Simulation summary

Q: What does PBEsol give for Rh₂NiAl₃ (P4/mmm)?
A: The phonon-limited resistivity at 300 K is 10.1 μΩ cm.

Q: What does PBEsol give for VCu₂ (P6/mmm)?
A: The phonon-limited resistivity at 300 K is 23.7 μΩ cm.

Q: What does r²SCAN give for AgZrZn₂ (Amm2)?
A: The phonon-limited resistivity at 300 K is 38.6 μΩ cm.

Task: estimate the PBEsol result for CaNiSi₂ (R3̄m).
Answer: phonon-limited resistivity at 300 K 13.5 μΩ cm

Q: What does PBEsol give for Hf₃VN₄ (Pmm2)?
A: The phonon-limited resistivity at 300 K is 45.1 μΩ cm.

Task: estimate the PBEsol result for BaSrZnGe (R3m) (remark: doubtful).
Answer: phonon-limited resistivity at 300 K 89.3 μΩ cm

Task: estimate the r²SCAN result for BaRhIrAl₂ (I4̄m2) (on the lattice of BaRhIrSn2).
Answer: phonon-limited resistivity at 300 K 41.4 μΩ cm

Q: What does PBEsol give for TaNi₂Cu (I4̄m2)?
A: The phonon-limited resistivity at 300 K is 63.9 μΩ cm.

Q: What does PBEsol give for HfRuRh₂B (P4/mmm)?
A: The phonon-limited resistivity at 300 K is 32.3 μΩ cm.

Task: estimate the r²SCAN result for ReRu₂ (P6₃/mmc).
Answer: phonon-limited resistivity at 300 K 9.2 μΩ cm

When unstrained NiSi2 (Fm-3m) is measured, the resistivity is 50 μΩ cm.
Task: estimate the r²SCAN result for NiSi2 (Fm-3m) (+2% uniaxial strain along [110]).
Answer: phonon-limited resistivity at 300 K 11.6 μΩ cm

Q: What does r²SCAN give for Ti₂ZrC₃ (Immm) (on the lattice of Ti2VC3)?
A: The phonon-limited resistivity at 300 K is 9.5 μΩ cm.

Q: What does PBEsol give for TaMo2C3 (P-6m2)?
A: The phonon-limited resistivity at 300 K is 24.2 μΩ cm.

Measurements on TaGe0.5Si1.5 (alloy, P6222) find a resistivity of 73 μΩ cm (298 K).
Task: estimate the r²SCAN result for Ta₂GeSi₃ (P4/nmm).
Answer: phonon-limited resistivity at 300 K 10.5 μΩ cm

Task: estimate the r²SCAN result for CuTiP₂ (P4/nmm) (on the lattice of CuZrP2).
Answer: phonon-limited resistivity at 300 K 45.2 μΩ cm

Q: What does PBEsol give for CaZnSn (P6₃/mmc) (on the lattice of BaZnSn) (remark: doubtful)?
A: The phonon-limited resistivity at 300 K is 210.6 μΩ cm.

Q: What does PBEsol give for SrYIr₄ (F4̄3m) (remark: doubtful)?
A: The phonon-limited resistivity at 300 K is 151.1 μΩ cm.

Task: estimate the r²SCAN result for Zr3Ir2In3 (P-62m).
Answer: phonon-limited resistivity at 300 K 27.6 μΩ cm

Task: estimate the PBEsol result for Hf2GaZn3 (R-3m).
Answer: phonon-limited resistivity at 300 K 34.0 μΩ cm

Q: What does PBEsol give for TaTi₂Ru (P4/mmm) (on the lattice of ZrTi2Ru)?
A: The phonon-limited resistivity at 300 K is 32.2 μΩ cm.

Task: estimate the PBEsol result for full-Heusler ScAu₂Al (remark: doubtful: two programs disagree under PBEsol).
Answer: phonon-limited resistivity at 300 K 38.1 μΩ cm

Q: What does r²SCAN give for CaY3 (P-6m2) (remark: doubtful)?
A: The phonon-limited resistivity at 300 K is 227.2 μΩ cm.

Q: What does PBEsol give for Mo₂W₃C₅ (Amm2) (on the lattice of Ta2W3C5)?
A: The phonon-limited resistivity at 300 K is 11.8 μΩ cm.

Task: estimate the r²SCAN result for SrRhGa₆ (P4/mmm).
Answer: phonon-limited resistivity at 300 K 21.2 μΩ cm

Q: What does r²SCAN give for Ta₃NbC₂ (Pm)?
A: The phonon-limited resistivity at 300 K is 16.2 μΩ cm.

Q: What does r²SCAN give for Sc₂AsS (R3̄m)?
A: The phonon-limited resistivity at 300 K is 18.5 μΩ cm.

Q: What does PBEsol give for TiZn₂Ga (P4/mmm) (on the lattice of VZn2Ga)?
A: The phonon-limited resistivity at 300 K is 8.4 μΩ cm.

Q: What does r²SCAN give for ZnMoPt₆ (P4/mmm)?
A: The phonon-limited resistivity at 300 K is 31.2 μΩ cm.

Task: estimate the r²SCAN result for HfMoB₄ (Immm).
Answer: phonon-limited resistivity at 300 K 17.1 μΩ cm

Q: What does PBEsol give for La2RhPd (Amm2)?
A: The phonon-limited resistivity at 300 K is 29.0 μΩ cm.

Q: What does r²SCAN give for V₅RhZn₂ (P4̄m2) (remark: doubtful)?
A: The phonon-limited resistivity at 300 K is 122.5 μΩ cm.

Q: What does r²SCAN give for HfMoZn₄ (F4̄3m)?
A: The phonon-limited resistivity at 300 K is 43.2 μΩ cm.